DFT-r2SCAN predicts that Al₄SiGe₃P₄ [Cm, #8] (-1% (001) biaxial strain) has a distance from aluminum to the furthest atom in its first coordination sphere of 2.477 Å and a strain perpendicular to the (001) plane of 0.557 %.
DFT-r2SCAN predicts that InAl2PAs2 [Imm2] has a distance from aluminum to the furthest atom in its first coordination sphere of 2.464 Å.
DFT-r2SCAN predicts that Sc₃Pt₂Al [Immm, #71] (-3% (001) biaxial strain) has a distance from aluminum to the furthest atom in its first coordination sphere of 3.165 Å and a strain perpendicular to the (001) plane of 2.858 %.
DFT-r2SCAN gives In₂Al₂N₃As [Pm, #6] (-3% (001) biaxial strain) a distance from aluminum to the furthest atom in its first coordination sphere of 1.984 Å and a strain perpendicular to the (001) plane of 2.495 %.
DFT-r2SCAN predicts that GaAl₂As₂Sb [Imm2, #44] (+2.4% (010) biaxial strain) has a distance from aluminum to the furthest atom in its first coordination sphere of 2.678 Å and a strain perpendicular to the (010) plane of -1.204 %.
DFT-r2SCAN predicts that Sc4AlGa3 [Cm] (at 20 GPa) has a distance from aluminum to the furthest atom in its first coordination sphere of 2.828 Å and a dilatation ΔV/V of -16.63 %.
DFT-r2SCAN gives GaAl₅P₅As [Cm, #8] (at 3 GPa) a distance from aluminum to the furthest atom in its first coordination sphere of 2.409 Å and a dilatation ΔV/V of -3.159 %.
DFT-r2SCAN predicts that AlBNP [Pmc21] has a distance from aluminum to the furthest atom in its first coordination sphere of 1.908 Å.
DFT-r2SCAN predicts that W₂Co₃Al [Cmmm, #65] has a distance from aluminum to the furthest atom in its first coordination sphere of 2.705 Å.
DFT-r2SCAN gives InAlB₂N₄ [Pm, #6] (uniaxially strained by -1.5% along [001]) a distance from aluminum to the furthest atom in its first coordination sphere of 1.962 Å and a mean lateral strain ε_lat of 0.371 %.
DFT-HSE06 gives Sc₂AlN₃ [Immm, #71] (uniaxially strained by +3.6% along [010]) a distance from aluminum to the furthest atom in its first coordination sphere of 2.296 Å and a mean lateral strain ε_lat of -0.793 %.
DFT-r2SCAN predicts that AlBN₂ [Pmc2₁, #26] has a distance from aluminum to the furthest atom in its first coordination sphere of 1.883 Å.
DFT-PBEsol predicts that Al2BP3 [Imm2] (+1.5% biaxial strain in the (001) plane) has a distance from aluminum to the furthest atom in its first coordination sphere of 2.379 Å and a strain perpendicular to the (001) plane of -1.225 %.
DFT-HSE06 gives Ga₆AlAsSb₆ [Imm2, #44] a distance from aluminum to the furthest atom in its first coordination sphere of 2.670 Å.
DFT-r2SCAN gives In2AlGaSe6 [P1] (at 2 GPa) a distance from aluminum to the furthest atom in its first coordination sphere of 2.434 Å and a dilatation ΔV/V of -5.933 %.
DFT-r2SCAN predicts that AlInSbBi [Pmm2, #25] (-1.6% (010) biaxial strain) has a distance from aluminum to the furthest atom in its first coordination sphere of 2.752 Å and a strain perpendicular to the (010) plane of 0.981 %.
r2SCAN+D3(BJ) gives CuAlTe2 [Pm] (at 1 GPa) a distance from aluminum to the furthest atom in its first coordination sphere of 2.758 Å and a dilatation ΔV/V of -3.873 %.
DFT-r2SCAN predicts that InAl₃Sb₄ [Pmm2, #25] has a distance from aluminum to the furthest atom in its first coordination sphere of 2.693 Å.
DFT-HSE06 gives aluminum orthoniobate (AlNbO₄) [Pnc2, #30] a distance from aluminum to the furthest atom in its first coordination sphere of 1.999 Å.